Simulation summary

formula & space group & case & method & remark & result & experimental value \\
\hline
tetragonal TiSiO₄ & I4̄ & - & GGA-PBEsol & - & VRH shear modulus G 25.97 GPa; aggregate Young's modulus Y (VRH) 72.04 GPa; elastic tensor component C11 145.5 GPa; elastic tensor component C12 76.76 GPa; elastic tensor component C13 95.10 GPa & - \\
monoclinic Pb₂CdSnTe₄ & P2/m & - & BEEF-vdW & - & VRH shear modulus G 18.48 GPa; aggregate Young's modulus Y (VRH) 47.57 GPa; Poisson's ratio (Voigt–Reuss–Hill average) 0.287; isotropic aggregate V_P 2.965 km/s; polycrystalline transverse sound velocity 1.621 km/s; Debye temperature derived from elastic moduli 165.9 K & - \\
In5As3O3 & Pmm2 & - & SevenNet-l3i5 (machine-learned potential) & - & VRH shear modulus G 12.82 GPa; aggregate Young's modulus Y (VRH) 34.19 GPa; maximum zone-centre phonon frequency ω_max of the modelled cell 692.8 cm⁻¹; Poisson's ratio (Voigt–Reuss–Hill average) 0.334; isotropic aggregate V_P 3.265 km/s; polycrystalline transverse sound velocity 1.632 km/s & - \\
α-PbF₂ & Pnma & - & GGA-PBEsol & - & VRH shear modulus G 15.62 GPa; aggregate Young's modulus Y (VRH) 42.55 GPa; energy relative to the fluorite phase 12.81 meV atom⁻¹; Poisson's ratio (Voigt–Reuss–Hill average) 0.362; isotropic aggregate V_P 2.892 km/s & PbF2 (fluorite, Fm-3m): shear modulus 22.97 GPa (single crystal, 300 K, Hill average of single-crystal constants, ultrasonic pulse), longitudinal speed of sound 3.407 km/s (single crystal, 298 K, Hill average of single-crystal constants, resonance); PbF2 (phase not stated): Poisson's ratio 0.335; PbF2 (β, Fm-3m): Young's modulus 60.6 GPa \\
Ba2ZrGeO6 & P4/mmm & - & MACE-MPA-0 (machine-learned potential) & - & VRH shear modulus G 91.19 GPa; aggregate Young's modulus Y (VRH) 226.0 GPa; elastic tensor component C11 252.1 GPa; elastic tensor component C12 78.43 GPa; elastic tensor component C13 89.69 GPa; elastic tensor component C33 282.9 GPa & - \\
hexagonal Sr₃AlPO₃ & P6₃/mmc & - & SevenNet-0 (machine-learned potential) & - & VRH shear modulus G 20.24 GPa; aggregate Young's modulus Y (VRH) 51.89 GPa; elastic tensor component C11 77.52 GPa; elastic tensor component C12 38.24 GPa; elastic tensor component C13 17.44 GPa; elastic tensor component C33 62.80 GPa & - \\
Ga7P4As2Sb & R3m & - & GGA-PBEsol & - & VRH shear modulus G 43.34 GPa; aggregate Young's modulus Y (VRH) 108.5 GPa; elastic tensor component C11 136.1 GPa; elastic tensor component C12 44.92 GPa; elastic tensor component C13 35.51 GPa; elastic tensor component C33 149.3 GPa & - \\
GaAlNP & R3m & - & PET-OMAD-S (machine-learned potential) & - & VRH shear modulus G 53.80 GPa; aggregate Young's modulus Y (VRH) 139.0 GPa; elastic tensor component C11 177.8 GPa; elastic tensor component C12 68.00 GPa; elastic tensor component C13 67.28 GPa; elastic tensor component C33 251.8 GPa & - \\
trigonal ordered Cd₀.₅Zn₀.₅S₀.₆₂₅Se₀.₃₇₅ & P3m1 & - & PET-MAD-S 1.6 (machine-learned potential) & - & VRH shear modulus G 21.02 GPa; aggregate Young's modulus Y (VRH) 56.46 GPa; elastic tensor component C11 86.53 GPa; elastic tensor component C12 45.81 GPa; elastic tensor component C13 40.81 GPa; elastic tensor component C33 115.1 GPa & - \\
trigonal HfZr₄MoN₆ & P3m1 & - & PET-MAD-S 1.6 (machine-learned potential) & - & VRH shear modulus G 156.5 GPa; aggregate Young's modulus Y (VRH) 382.6 GPa; elastic tensor component C11 451.2 GPa; elastic tensor component C12 116.5 GPa; elastic tensor component C13 109.8 GPa; elastic tensor component C33 491.1 GPa & - \\
triclinic Ca₂ScWS₃O₃ & P1 & - & GGA-PBEsol & - & VRH shear modulus G 27.07 GPa; aggregate Young's modulus Y (VRH) 72.31 GPa; Poisson's ratio (Voigt–Reuss–Hill average) 0.336; isotropic aggregate V_P 4.945 km/s; polycrystalline transverse sound velocity 2.460 km/s; Debye temperature derived from elastic moduli 320.8 K & - \\
tetragonal Bi₂O₂Se & I4/mmm & P = 2.5 GPa & GGA-PBEsol & - & VRH shear modulus G 41.58 GPa; aggregate Young's modulus Y (VRH) 109.6 GPa; elastic tensor component C11 178.6 GPa; elastic tensor component C12 90.79 GPa; elastic tensor component C13 58.00 GPa & Bi2O2Se (I4/mmm) at ambient pressure: Young's modulus 59.9 GPa \\
HfCu3 & Pm-3m & - & SevenNet-0 (machine-learned potential) & - & VRH shear modulus G 22.82 GPa; aggregate Young's modulus Y (VRH) 63.45 GPa; elastic tensor component C11 123.1 GPa; elastic tensor component C12 83.07 GPa; elastic tensor component C44 24.92 GPa; Poisson's ratio (Voigt–Reuss–Hill average) 0.390 & - \\
V4CrMo5 & Amm2 & - & MACE-MPA-0 (machine-learned potential) & - & VRH shear modulus G 85.32 GPa; aggregate Young's modulus Y (VRH) 232.4 GPa; maximum zone-centre phonon frequency ω_max of the modelled cell 296.8 cm⁻¹; ΔE_mix vs. I4/mmm V₂Cr₃ and I4/mmm V₂Mo₃ 20.47 meV atom⁻¹; Poisson's ratio (Voigt–Reuss–Hill average) 0.362; isotropic aggregate V_P 6.832 km/s & - \\
monoclinic ordered PbSnTe₀.₅SSe₀.₅ & Cm & - & PET-OMAD-S (machine-learned potential) & - & VRH shear modulus G 23.02 GPa; aggregate Young's modulus Y (VRH) 59.23 GPa; maximum zone-centre phonon frequency ω_max of the modelled cell 180.0 cm⁻¹; ΔE_mix vs. Cm Pb₂Sn₂S₃Se and Cm Pb₂Sn₂Te₃Se 11.54 meV atom⁻¹; Poisson's ratio (Voigt–Reuss–Hill average) 0.287; isotropic aggregate V_P 3.303 km/s & - \\
tetragonal BaSr₂SnO & P4/mmm & - & LDA & - & VRH shear modulus G 35.43 GPa; aggregate Young's modulus Y (VRH) 86.22 GPa; maximum zone-centre phonon frequency ω_max of the modelled cell 272.7 cm⁻¹; ΔE_mix vs. Pm3̄m Ba₃SnO and Pm3̄m Sr₃SnO 25.72 meV atom⁻¹; Poisson's ratio (Voigt–Reuss–Hill average) 0.217; isotropic aggregate V_P 4.247 km/s & - \\
MgHg3S2Te2 & Pm & - & GGA-PBEsol & - & VRH shear modulus G 13.08 GPa; aggregate Young's modulus Y (VRH) 35.86 GPa; Poisson's ratio (Voigt–Reuss–Hill average) 0.370; isotropic aggregate V_P 3.072 km/s; polycrystalline transverse sound velocity 1.393 km/s; Debye temperature derived from elastic moduli 152.0 K & - \\
AsSeCl & P63mc & - & PET-MAD-S 1.6+D3(BJ) (machine-learned potential) & - & VRH shear modulus G 18.64 GPa; aggregate Young's modulus Y (VRH) 45.96 GPa; elastic tensor component C11 76.56 GPa; elastic tensor component C12 24.83 GPa; elastic tensor component C13 11.53 GPa; elastic tensor component C33 34.20 GPa & - \\
rhombohedral LuCuO₂ & R3̄m & - & MACE-MPA-0 (machine-learned potential) & - & VRH shear modulus G 42.57 GPa; aggregate Young's modulus Y (VRH) 115.1 GPa; elastic tensor component C11 198.0 GPa; elastic tensor component C12 71.84 GPa; elastic tensor component C13 92.81 GPa; elastic tensor component C33 280.9 GPa & - \\
RbAsS2 & Cc & - & SevenNet-0 (machine-learned potential) & - & VRH shear modulus G 4.07 GPa; aggregate Young's modulus Y (VRH) 10.75 GPa; Poisson's ratio (Voigt–Reuss–Hill average) 0.320; isotropic aggregate V_P 2.400 km/s; polycrystalline transverse sound velocity 1.236 km/s; Debye temperature derived from elastic moduli 126.0 K & - \\
monoclinic ordered Zn₀.₇₅Cd₀.₂₅S₀.₂₅Se₀.₂₅Te₀.₅ & Cm & - & revPBE0 & - & VRH shear modulus G 23.30 GPa; aggregate Young's modulus Y (VRH) 60.62 GPa; maximum zone-centre phonon frequency ω_max of the modelled cell 269.8 cm⁻¹; ΔE_mix vs. I4̄2m Cd₄SSeTe₂ and I4̄2m Zn₄SSeTe₂ 6.294 meV atom⁻¹; Poisson's ratio (Voigt–Reuss–Hill average) 0.301; isotropic aggregate V_P 3.970 km/s & - \\
orthorhombic CoPtCu & Imm2 & - & EAM (force field) & - & VRH shear modulus G 51.66 GPa; aggregate Young's modulus Y (VRH) 141.9 GPa; Poisson's ratio (Voigt–Reuss–Hill average) 0.373; isotropic aggregate V_P 4.199 km/s; polycrystalline transverse sound velocity 1.889 km/s; Debye temperature derived from elastic moduli 276.0 K & - \\
monoclinic Mg₂ZnHg₃Se₃Te₃ & Cm & - & PET-MAD-S 1.6 (machine-learned potential) & - & VRH shear modulus G 15.82 GPa; aggregate Young's modulus Y (VRH) 42.26 GPa; Poisson's ratio (Voigt–Reuss–Hill average) 0.335; isotropic aggregate V_P 3.238 km/s; polycrystalline transverse sound velocity 1.612 km/s; Debye temperature derived from elastic moduli 172.7 K & - \\
monoclinic Y₃Sc₂AlN₆ & C2/m & - & MACE-MPA-0 (machine-learned potential) & - & VRH shear modulus G 113.7 GPa; aggregate Young's modulus Y (VRH) 282.4 GPa; Poisson's ratio (Voigt–Reuss–Hill average) 0.242; isotropic aggregate V_P 8.118 km/s; polycrystalline transverse sound velocity 4.739 km/s; Debye temperature derived from elastic moduli 669.3 K & - \\
orthorhombic RhNiAg₄ & Pmmm & - & SevenNet-0 (machine-learned potential) & - & VRH shear modulus G 14.14 GPa; aggregate Young's modulus Y (VRH) 40.70 GPa; Poisson's ratio (Voigt–Reuss–Hill average) 0.439; isotropic aggregate V_P 3.582 km/s; polycrystalline transverse sound velocity 1.178 km/s; Debye temperature derived from elastic moduli 158.1 K & - \\
orthorhombic Au₃Cu₂ & Immm & - & SevenNet-0 (machine-learned potential) & doubtful: it relaxed to a cell whose proportions differ from the given one's by over 8% & VRH shear modulus G 18.83 GPa; aggregate Young's modulus Y (VRH) 53.95 GPa; Poisson's ratio (Voigt–Reuss–Hill average) 0.432; isotropic aggregate V_P 3.228 km/s; polycrystalline transverse sound velocity 1.114 km/s; Debye temperature derived from elastic moduli 150.6 K & - \\
Cs4Au3Ag & Pmm2 & - & MACE-MPA-0 (machine-learned potential) & - & VRH shear modulus G 6.04 GPa; aggregate Young's modulus Y (VRH) 15.58 GPa; Poisson's ratio (Voigt–Reuss–Hill average) 0.290; isotropic aggregate V_P 1.869 km/s; polycrystalline transverse sound velocity 1.016 km/s; Debye temperature derived from elastic moduli 95.84 K & - \\
monoclinic Ba₄O₃F₂ & C2/m & - & GGA-PBEsol & - & VRH shear modulus G 19.67 GPa; aggregate Young's modulus Y (VRH) 52.53 GPa; Poisson's ratio (Voigt–Reuss–Hill average) 0.335; isotropic aggregate V_P 3.928 km/s; polycrystalline transverse sound velocity 1.955 km/s & - \\
MgPbSn4S6 & P2/m & - & MACE-MPA-0 (machine-learned potential) & - & VRH shear modulus G 22.09 GPa; aggregate Young's modulus Y (VRH) 57.88 GPa; maximum zone-centre phonon frequency ω_max of the modelled cell 256.4 cm⁻¹; Poisson's ratio (Voigt–Reuss–Hill average) 0.310; isotropic aggregate V_P 3.973 km/s; polycrystalline transverse sound velocity 2.084 km/s & - \\
orthorhombic Fe₅Pt & Cmmm & - & PET-OMat-S (machine-learned potential) & - & VRH shear modulus G 71.03 GPa; aggregate Young's modulus Y (VRH) 184.9 GPa; Poisson's ratio (Voigt–Reuss–Hill average) 0.302; isotropic aggregate V_P 4.899 km/s; polycrystalline transverse sound velocity 2.610 km/s; Debye temperature derived from elastic moduli 373.2 K & - \\
cubic CsRbAuI & F4̄3m & - & PET-MAD-S 1.6+D3(BJ) (machine-learned potential) & - & VRH shear modulus G 7.57 GPa; aggregate Young's modulus Y (VRH) 19.45 GPa; elastic tensor component C11 28.04 GPa; elastic tensor component C12 8.66 GPa; elastic tensor component C44 6.41 GPa; Poisson's ratio (Voigt–Reuss–Hill average) 0.285 & - \\
tetragonal ordered RuGe₀.₅Sn₀.₅ & P4/mmm & - & PET-OMat-S (machine-learned potential) & - & VRH shear modulus G 50.91 GPa; aggregate Young's modulus Y (VRH) 139.7 GPa; elastic tensor component C11 318.2 GPa; elastic tensor component C12 103.1 GPa; elastic tensor component C13 129.2 GPa; elastic tensor component C33 282.9 GPa & - \\